AuAlS2 in I4/mcm, No. 140, in the unit cell of InAlS2 by AM05 (remark: without LO-TO splitting) -> highest optical phonon frequency at Γ 476 cm^-1
RuCu2 in P-3m1, No. 164 by PBEsol -> atomic volume 12 Å³/atom
NbOClBr2 in C2, No. 5, -0.8% strain applied along the [100] axis by r2SCAN+D3(BJ) -> distance from niobium to the furthest atom in its first coordination sphere 1.778 angstrom, mean strain normal to the load axis 0.065 %
Ba2AlAu in P3m1, No. 156, in the unit cell of Ba2MgAu by r2SCAN -> density of states within about 0.2 eV of the Fermi energy 1.159 states/eV per atom, mean Fermi speed 2.611 10⁵ m/s, directionally averaged bare plasma frequency 2.443 eV, unscreened plasma energy in the basal plane 2.511 eV, c-axis unscreened plasma energy 2.302 eV, ⟨ρλ⟩ (orientational average) 26.86 10⁻¹⁶ Ω m²